HgMg<sub>3</sub>TeSe<sub>3</sub> (R3m, No. 160); r²SCAN (remark: doubtful); reciprocal of the direction-averaged inverse hole effective mass 0.385 m0
Cs<sub>4</sub>SeTe (P4/mmm, No. 123); r²SCAN (remark: doubtful); reciprocal of the direction-averaged inverse hole effective mass 2.216 m0
AgTlSiSe<sub>4</sub> (I-4, No. 82); GGA-PBEsol; reciprocal of the direction-averaged inverse hole effective mass 0.198 m0; Hill shear modulus 17.51 GPa; Hill-averaged Young's modulus 44.70 GPa; c<sub>11</sub> 50.53 GPa; c<sub>12</sub> 29.35 GPa
rock-salt sodium bromide, +2% strain applied along the [110] axis; DFT-LDA; reciprocal of the direction-averaged inverse hole effective mass 0.939 m0; E<sub>strained</sub> − E<sub>unstrained</sub> 1.005 meV per atom; stress along the uniaxial loading direction (positive for tension) 0.638 GPa